[LAK on r2SCAN geometries] amorphous In-Ga-Zn oxide (In:Ga:Zn = 2:1:1), Zn atom (bonded to 4 O; to 3 O without the defect; 3.13 Å from the defect) at an O vacancy holding two H (charge 0; as two H on metals; the missing O was bonded to 3 In and 1 Zn; nearest metals In at 2.0 Å, In at 2.2 Å, In at 2.3 Å, Zn at 3.1 Å and Ga at 3.6 Å) (remark: such values missed their lab check; a learned potential made the glass; the sign means little, as η is near 1): ⁶⁷Zn quadrupolar coupling constant C_Q = 19.9 MHz
[ωB97M-V/SMD//B3LYP-D4] F⁻-induced Si–N bond scission in Si(NH2)2F-NHSiH3 (a cluster representing silicon nitride) in water, associative pathway, 6 additional explicit waters, etchant concentration 1 mol/L (remark: this method missed its lab check): electronic energy of adduct INT3 minus the sum of the electronic energies of the isolated reactants = -95.6 kJ/mol, electronic energy of the fourth transition state relative to the separated reactants (2 H transfers) = -32.0 kJ/mol, electronic energy of the adduct formed as the fourth intermediate, taking the reactants at infinite separation as zero = -78.5 kJ/mol, electronic energy of the fifth transition state relative to the separated reactants (Si-F forms and H transfer) = -27.8 kJ/mol, ΔE_elec of the adduct Int5 relative to infinitely separated reactants = -86.0 kJ/mol, electronic energy of the sixth transition state relative to the separated reactants (H transfer) = -67.3 kJ/mol
[r2SCAN+rVV10] β-Si3N4(0001) covered with NH2 (6.0 nm⁻²) and NH (6.0 nm⁻²), band of the Si-C stretch of CH3 bonded to Si (mixed with the skeletal bend at Si bonded to C and three N; rock of CH3 bonded to Si; the lower in wavenumber of 2 such; one mode per cell) at the reacting site after the step N-H* + SiMe2(NMe2)2 → N-SiMe(NMe2)2* + CH4, 1.5 nm² per periodic cell (remark: such values missed their lab check in r2SCAN+rVV10; the product may have lower forms): harmonic vibrational frequency = 711 cm-1
[harmonic transition-state theory on optB88-vdW//rev-vdW-DF2] the reaction AlH2(N(CH3)2)* → AlH(N(CH3)2)* + H* on Al-terminated Al3Ta(110) (remark: the same calculation in rev-vdW-DF2 missed its lab check on barriers): log10 of the forward rate constant in s⁻¹ at 200 °C = 6.6, log10 of the forward rate constant in s⁻¹ at 300 °C = 7.9, log10 of the forward rate constant in s⁻¹ at 400 °C = 8.9, base-10 logarithm of the reactive sticking coefficient at 300 °C = 0.0
[DFT-r2SCAN] 4H-SiC (#186), complex formed by magnesium on the silicon site and a carbon-site vacancy (Mg_Si–V_C), on a hexagonal C lattice site and a quasi-cubic Si lattice site, total spin moment 0 μB in the 0 charge state and 1 μB in the -1 charge state (remark: such values missed their lab check): full width at half maximum of the emission band at 0 K for hole capture at charge -1 = 0.37 eV
[PBEsol ΔSCF on r2SCAN+rVV10 geometries] dehydrated amorphous SiO2 with strained, exposed Si sites and 1.4 free OH/nm², Cl atom (in Cl3Hf; bonded to Hf; one of 3 alike) of the adsorbed product of the step O-H* + HfCl4 → O-HfCl3* + HCl, adsorbed at a surface density of 0.69 × 10¹⁴ per cm² (remark: its lab check passed, but had no case like this; one small patch, and a learned potential made the glass; the surface is metastable, as it has a lower form; the product may have lower forms): chlorine 2p3/2 ionisation energy referred to the adsorbate-free surface's vacuum level after calibration against a single measured line = 205.34 eV
[B2GP-PLYP-D3(BJ)//ωB97X-D3(BJ)] gas-phase OH⁺ formation via e⁻ + TaCl4(OH) → TaCl4 + OH⁺ + 2e⁻ (remark: not checked against measurements): thermochemical onset at 0 K = 17.37 eV
[DFT-HSE06] hexagonal La2O3 (#164), zinc on the lanthanum site (Zn_La) (remark: a further charge may be stable; not checked against measurements): upper limit of the stable charge-state range = 1 e, lowest stable charge state = -3 e
[transition-state theory on rev-vdW-DF2//r2SCAN+rVV10] TiN (100), bare, bis(tert-butylimido)bis(dimethylamido)molybdenum adsorbed on a full inhibitor layer of acetylacetone (enol) (bound by Hacac → C5H7O2* + ½ H2; 3.4 per nm²), less one molecule per cell,, 1.78 nm² surface unit cell, gas-phase pressure of 10 Pa (remark: not checked against measurements; with estimated vibrations): log10 of the fractional coverage of physisorbed or chemisorbed intact molecules in equilibrium with the gas at 250 °C, not counting reactions = -11.3
[r2SCAN+rVV10] monoclinic P21/c Hf0.5Zr0.5O2 doped with 9.38% Si on the cation sites, zero stress, one Zr15Hf14Si3O64 special quasirandom structure (SQS) (remark: the monoclinic phase is strongly distorted): mass density ρ = 7.555 g/cc, effective frequency of the polar phonons = 339 cm-1
[HSE06 on r2SCAN+rVV10 geometries] paired Y_Hf and V_O at the 180° DW on (010) in o-Hf0.5Zr0.5O2 (Pca2_1), tetragonal pattern preserved, polar layers aligned, layered cation ordering along c, charge state +1, defect at (0, 0, 0) and (0.25, -0.25, 0.25) in the nonpolar parent cell, 3-fold coordinated O site, one defect per 53 Å² of wall area, wall motion with O remaining inside its cation tetrahedron (remark: not checked against measurements; the wall slides freely from some places; a well on the path isn't counted; uncorrected for its images' field, which can attract the wall): maximum cumulative energy rise as the domain wall passes the defect, easier direction = 0.568 eV, overall energy barrier for the domain wall to pass the defect, harder direction = 0.644 eV
[HSE06 on r2SCAN geometries] amorphous ternary oxide containing gallium and zinc in a mole ratio of 5 to 1, Ga atom (bonded to 4 O; 3.94 Å from the defect) at an O vacancy holding one H (charge -1; as H on metal; the missing O was bonded to 3 Ga; nearest metals Ga at 1.5 Å, Ga at 1.7 Å, Ga at 1.9 Å, Ga at 3.3 Å and Ga at 3.5 Å) (remark: such values missed their lab check; a learned potential made the glass; metals trap two of the electrons, and in HSE06 such forms are almost never as stable as charge +1): nuclear quadrupole coupling constant C_Q of ⁷¹Ga = -18.3 MHz
[DFT-r2SCAN] α-GaN, complex formed by interstitial fluorine and interstitial fluorine (F_i–F_i), in the q = -2 charge state (remark: such values missed their lab check): initial-state N 1s BE shift vs. the perfect crystal (avg. of 2 atoms, 4.5 Å from defect center) = -1.32 eV
[r2SCAN+rVV10] bare (110) face of molybdenum, reaction MoO2Cl2 → MoOCl2* + O* at a full inhibitor layer of methanethiol (bound by MeSH → CH3S* + ½ H2; 7.8 per nm²), in-plane cell area 1.54 nm²: net Bader charge of the reacting O atom at the TS = -1.11 e
[r2SCAN ΔSCF on r2SCAN+rVV10 geometries] adsorbate-free Ru (0001) facet, C atom (bonded to 3 H and O) of intact adsorbed MeOH, adsorbed at a surface density of 0.99 × 10¹⁴ per cm² (remark: not checked against measurements): core-level C 1s binding-energy shift (relative to C bonded to 3 H and O in gaseous MeOH, after adding the adsorbate-free surface's work function) = -1.22 eV, initial-state part of the C 1s shift (relative to C bonded to 3 H and O in gaseous MeOH, after adding the adsorbate-free surface's work function) = 1.49 eV, final-state (screening) part of the C 1s shift (relative to C bonded to 3 H and O in gaseous MeOH, after adding the adsorbate-free surface's work function) = -2.71 eV
[rev-vdW-DF2 with spin-orbit coupling] a parallel bilayer of HfS2 on GaS in AbbA BcA stacking, sites lettered from the bottom, anions in capitals, strained to a common lattice (remark: not checked against measurements): E_VBM − E_vac (top-side vacuum, k at 0.20 of Γ→K) = -6.332 eV, fraction of the VBM probability density in layer 1 from the bottom = 83 %, fraction of the VBM probability density in layer 2 from the bottom = 17 %, E_CBM(M) − E_vac (top side) = -5.372 eV, layer 1 character of the conduction-band minimum (bottom layer = 1) = 1 %, layer 2 character of the conduction-band minimum (bottom layer = 1) = 99 %